DFT results

Task: estimate the DD-r2SCANH with spin-orbit coupling result for cubic AgO₆Ra₂Re (space group Fm3̄m, No. 225).
Answer: calculated band gap 2.83 eV

Task: estimate the HSEsol result for Li2ZnSiSe4 (space group Pmn21).
Answer: net magnetic moment 0.00 μB per atom

Q: What does r2SCAN+rVV10 give for monoclinic Cl₆InTa (space group C2/c, No. 15)?
A: The volume is 25.8 Å³ per atom.

Task: estimate the r²SCAN result for cubic CGaSc₃ (space group Pm3̄m, No. 221).
Answer: density 4.04 g/cm³, energy above competing phases -154 meV/atom, cohesive energy 5.29 eV/atom and states at Fermi level 0.07 per eV per atom

Task: estimate the r2SCAN+rVV10 result for CrCl2·2H2O (space group C2/m).
Answer: calculated least direct gap 1.58 eV

Task: estimate the r²SCAN result for tetragonal Cr₂NiO₆ (space group P4₂/mnm, No. 136).
Answer: density 5.21 g/cm³, energy above competing phases 114 meV/atom, cohesive energy 4.90 eV/atom and states at Fermi level 0.37 per eV per atom

Q: What does RPBE give for cubic GdPtSn (space group F4̄3m, No. 216) (compare: structure)?
A: The volume in RPBE is 25.77 Å³ per atom, the formation energy in RPBE is -0.969 eV per atom and the largest moment on an atom in RPBE is 7.03 μB.

Q: What does HSE06 with spin-orbit coupling give for monoclinic Cu₂Se₃Si (space group Cc, No. 9)?
A: The excess of the least direct gap over the band gap by HSE06 with spin-orbit coupling is 0.00 eV and the narrowing of HSE06's band gap by spin-orbit coupling is 0.04 eV.

Task: estimate the r2SCAN+U result for rhombohedral AgAsNiO₄ (space group R3̄, No. 148).
Answer: largest atomic moment 1.71 μB, magnetisation 0.00 T and lead of parallel spins over the best other order -4 meV per magnetic atom

Q: What does an optimally tuned hybrid with spin-orbit coupling give for rhombohedral Bi₂CdO₆Ti (space group R3, No. 146)?
A: The calculated band gap is 3.56 eV.

Q: What does PBEsol, fully quasi-harmonic give for tetragonal Be₂Gd₂Ir₅Sn (space group P4/mbm, No. 127)?
A: The mean linear thermal expansion at 300 K in the full quasi-harmonic approximation by PBEsol is 9.7 10⁻⁶/K.

Task: estimate the r²SCAN result for Cs2NbSbO6 (space group C2/m).
Answer: calculated least direct gap 3.99 eV